Computed values

According to PBEsol + Boltzmann transport with a constant relaxation time, V3Ga2N [P4_132, No. 213] (after r2SCAN structural relaxation) (remark: the same calculation in r2SCAN missed its lab check on Hall coefficients for a constant mean free path; a lower, magnetic state may exist; the mean Hall coefficient's sign depends on the scattering that is assumed) has an ordinary weak-field Hall coefficient at 295 K (negative if electron-like) of -9.15 ×10⁻¹⁰ m³/C.